Sr3ZnGa2 in Cmmm, #65 by r2SCAN meta-GGA -> permittivity at 633 nm (ε1) -9.0, permittivity at 633 nm (ε2) 11
Li3Pd3Zn2 in R3m, #160 by r2SCAN meta-GGA -> permittivity at 633 nm (ε1) -8.9, permittivity at 633 nm (ε2) 11
Ni4Ge3Si in Pm by r2SCAN meta-GGA -> permittivity at 633 nm (ε1) 3.2, permittivity at 633 nm (ε2) 24
CaLa3In12 in P4/mmm by r2SCAN meta-GGA -> permittivity at 633 nm (ε1) -22, permittivity at 633 nm (ε2) 22
TaBe in Cmcm, #63 by r2SCAN meta-GGA -> permittivity at 633 nm (ε1) -1.5, permittivity at 633 nm (ε2) 9.0
Hf3RhCu2Al3 in P-62m, #189 by r2SCAN meta-GGA -> permittivity at 633 nm (ε1) 0.73, permittivity at 633 nm (ε2) 19
Ni2PtGe4 in R-3m, #166 by r2SCAN meta-GGA -> permittivity at 633 nm (ε1) -1.1, permittivity at 633 nm (ε2) 17
Ag3AuZn in C2/m by r2SCAN meta-GGA -> permittivity at 633 nm (ε1) -19, permittivity at 633 nm (ε2) 4.3
Sc5O6 in C2/m, #12 by r2SCAN meta-GGA -> permittivity at 633 nm (ε1) -5.0, permittivity at 633 nm (ε2) 2.1
Zr2CoRu in P4/mmm, #123 by r2SCAN meta-GGA -> permittivity at 633 nm (ε1) 8.0, permittivity at 633 nm (ε2) 18
SrRhCuSb2 in P4/nmm, #129 by r2SCAN meta-GGA -> permittivity at 633 nm (ε1) -3.0, permittivity at 633 nm (ε2) 10
Mo3Al2GeSi3 in C2, #5 by r2SCAN meta-GGA -> permittivity at 633 nm (ε1) 19, permittivity at 633 nm (ε2) 17
ZrRhIn in Pnma, #62 by r2SCAN meta-GGA -> permittivity at 633 nm (ε1) 2.5, permittivity at 633 nm (ε2) 22
LaPd2Al2 in I4/mmm, #139 by r2SCAN meta-GGA -> permittivity at 633 nm (ε1) -6.1, permittivity at 633 nm (ε2) 7.6
BiSc6S4 in Cmcm, #63 by r2SCAN meta-GGA -> permittivity at 633 nm (ε1) -6.9, permittivity at 633 nm (ε2) 8.7
CaMgPt2Al in I-4m2, #119 by r2SCAN meta-GGA -> permittivity at 633 nm (ε1) -6.8, permittivity at 633 nm (ε2) 11
Y2AuAl2 in C2/m, #12 by r2SCAN meta-GGA -> permittivity at 633 nm (ε1) -2.3, permittivity at 633 nm (ε2) 13
Ag2SnBi in Pbcm, #57 by r2SCAN+rVV10 -> permittivity at 633 nm (ε1) -22, permittivity at 633 nm (ε2) 17
Hf2Nb2Zn in I4/mmm, #139 by r2SCAN meta-GGA -> permittivity at 633 nm (ε1) -0.34, permittivity at 633 nm (ε2) 24
Hf4ZnC3 in P63/mmc by r2SCAN meta-GGA -> permittivity at 633 nm (ε1) -1.0, permittivity at 633 nm (ε2) 11
Ag6Te2Se in C2/m, #12 by r2SCAN meta-GGA -> permittivity at 633 nm (ε1) 8.3, permittivity at 633 nm (ε2) 8.9
Cu2Ag3Au3 in Immm, #71 by r2SCAN meta-GGA -> permittivity at 633 nm (ε1) -12, permittivity at 633 nm (ε2) 3.7
W2RhIr9 in P4/mmm, #123 by r2SCAN meta-GGA -> permittivity at 633 nm (ε1) -9.6, permittivity at 633 nm (ε2) 43
ZrMnSi in P-62m, #189 by r2SCAN meta-GGA -> permittivity at 633 nm (ε1) 3.2, permittivity at 633 nm (ε2) 24
La8Sn3Te4S in R-3m, #166 by r2SCAN+rVV10 -> permittivity at 633 nm (ε1) 5.7, permittivity at 633 nm (ε2) 9.2
Sr2PtIn6 in P-3m1, #164 by r2SCAN meta-GGA -> permittivity at 633 nm (ε1) -13, permittivity at 633 nm (ε2) 15
La2GaSn8 in P4/mmm by r2SCAN meta-GGA -> permittivity at 633 nm (ε1) -17, permittivity at 633 nm (ε2) 28
Ti3AgC in Pm-3m, #221 by r2SCAN meta-GGA -> permittivity at 633 nm (ε1) 11, permittivity at 633 nm (ε2) 28
LaPdPtZn in R3m by r2SCAN meta-GGA -> permittivity at 633 nm (ε1) -6.1, permittivity at 633 nm (ε2) 14
Ni2Cu in Immm, #71 by r2SCAN meta-GGA -> permittivity at 633 nm (ε1) -14, permittivity at 633 nm (ε2) 20
MnPtGa in P-62m, #189 by r2SCAN meta-GGA -> permittivity at 633 nm (ε1) 3.8, permittivity at 633 nm (ε2) 16
FeCo6 in I4/mmm by r2SCAN meta-GGA -> permittivity at 633 nm (ε1) -1.0, permittivity at 633 nm (ε2) 11